DFT results

GGA-PBEsol predicts that Ti2Ta2NbCo5 (space group #123) (+1.5% (110) biaxial strain) (remark: doubtful) has a strain energy per atom of 2.606 meV atom⁻¹. PET-OMat-S (machine-learned potential) predicts that GeSi3O8 (space group P2/m) (+2% biaxial strain in the (001) plane) has a strain energy per atom of 10.76 meV atom⁻¹ and an average in-plane stress (σxx + σyy)/2 (tensile > 0) of 10.04 GPa. GGA-PBEsol gives ordered BaHf0.5Zr0.5P2 (space group #99) (+2% (001) biaxial strain) a strain energy per atom of 10.00 meV atom⁻¹ and an average in-plane stress (σxx + σyy)/2 (tensile > 0) of 2.874 GPa. Tersoff (force field) gives 4H-germanium ((10-10) in-plane biaxial strain of +2.25%, no out-of-plane cell relaxation) a strain energy per atom of 12.95 meV atom⁻¹ and an average in-plane stress (σxx + σyy)/2 (tensile > 0) of 3.880 GPa. CHGNet 0.3.0 (machine-learned potential) gives iron monoaluminide (space group #221) ((001) in-plane biaxial strain of +2.4%, no out-of-plane cell relaxation) a strain energy per atom of 11.00 meV atom⁻¹ and an average in-plane stress (σxx + σyy)/2 (tensile > 0) of 6.383 GPa. rigid-ion Morse (force field) gives rocksalt calcia (space group #225) (+2% (001) biaxial strain) a strain energy per atom of 9.216 meV atom⁻¹ and an average in-plane stress (σxx + σyy)/2 (tensile > 0) of 5.101 GPa. GGA-PBE predicts that Ag2In (space group Pmm2) (+1.2% biaxial strain in the (100) plane) (remark: doubtful) has a strain energy per atom of 2.099 meV atom⁻¹. MEAM (force field) gives Co6Cu (space group #166) ((0001) in-plane biaxial strain of +2%, no out-of-plane cell relaxation) a strain energy per atom of 12.01 meV atom⁻¹ and an average in-plane stress (σxx + σyy)/2 (tensile > 0) of 8.137 GPa. SevenNet-0 (machine-learned potential) gives Ag2NiSn (space group Pm) (+2.4% biaxial strain in the (001) plane) a strain energy per atom of 3.884 meV atom⁻¹ and an average in-plane stress (σxx + σyy)/2 (tensile > 0) of 1.443 GPa. PW91 predicts that α-caesium chloride (space group #221) (+0.5% (111) biaxial strain) has a strain energy per atom of -0.065 meV atom⁻¹ and an average in-plane stress (σxx + σyy)/2 (tensile > 0) of 0.111 GPa. revPBE gives ordered Ba0.5Sr0.5ZrO3 (space group #44) (-1% (010) biaxial strain) (remark: doubtful: it includes the strain energy of another functional's geometry) a strain energy per atom of 14.34 meV atom⁻¹. MEAM (force field) predicts that PtNi3 (space group #12) (-0.5% uniaxial deformation along [001]) has a strain energy per atom of 0.231 meV atom⁻¹ and a uniaxial stress σ (positive in tension) of -1.243 GPa. PBE+D3(BJ) gives cadmium(II) chloride (space group #166) (+4.5% shear deformation between [0001] and [1-100]) a strain energy per atom of 0.826 meV atom⁻¹ and a shear component of the stress tensor of 0.223 GPa. PET-OMat-S (machine-learned potential) gives RuNiAl2 (space group #123) (+3.6% uniaxial deformation along [001]) a strain energy per atom of 10.51 meV atom⁻¹ and a uniaxial stress σ (positive in tension) of 6.909 GPa. GGA-PBE gives Mg2AuIn (space group #25) (+2% (010) biaxial strain) (remark: doubtful) a strain energy per atom of 3.741 meV atom⁻¹. GGA-PBE gives ScPb2NbO6 (space group Amm2) (+2% biaxial strain in the (100) plane, other dimensions held) a strain energy per atom of 4.994 meV atom⁻¹ and an average in-plane stress (σxx + σyy)/2 (tensile > 0) of 2.948 GPa. r²SCAN predicts that B3PAs2 (space group #44) ((100) in-plane biaxial strain of +2.4%, no out-of-plane cell relaxation) has a strain energy per atom of 18.03 meV atom⁻¹ and an average in-plane stress (σxx + σyy)/2 (tensile > 0) of 8.872 GPa. PET-OMAD-S+D3(BJ) (machine-learned potential) predicts that SiSe2 (space group Ibam) (-3.6% uniaxial strain along [001]) has a strain energy per atom of 8.841 meV atom⁻¹ and a uniaxial stress σ (positive in tension) of -3.067 GPa. PBEsol+D3(BJ) predicts that CdZnSeTe (space group P3m1) (+3% biaxial strain in the (10-10) plane, other dimensions held) (remark: doubtful: it includes the strain energy of another functional's geometry) has a strain energy per atom of 55.45 meV atom⁻¹. GGA-PBE gives an atomically thin sheet of aluminium nitride (-0.8% uniaxial strain along the shortest lattice vector) a strain energy per atom of 0.968 meV atom⁻¹ and an in-plane uniaxial stress (+ tensile, − compressive) of -0.917 N/m. PET-MAD-S 1.6 (machine-learned potential) gives Ga2AlAs3 (space group #156) (+2.4% (0001) biaxial strain) a strain energy per atom of 12.49 meV atom⁻¹ and an average in-plane stress (σxx + σyy)/2 (tensile > 0) of 3.484 GPa. PET-OMat-S+D3(BJ) (machine-learned potential) gives wurtzite zinc(II) selenide (+0.75% (0001) biaxial strain) a strain energy per atom of 0.985 meV atom⁻¹ and an average in-plane stress (σxx + σyy)/2 (tensile > 0) of 0.916 GPa. PET-OMat-S (machine-learned potential) predicts that Li3Cu3PAs (space group #156) (+2% uniaxial deformation along [1-100]) has a strain energy per atom of 0.002 meV atom⁻¹ and a uniaxial stress σ (positive in tension) of 0.300 GPa. GGA-PBEsol gives cubic LaAlO3 (space group Pm-3m) (+1% uniaxial strain along [110]) a strain energy per atom of 1.088 meV atom⁻¹ and a uniaxial stress σ (positive in tension) of 3.458 GPa.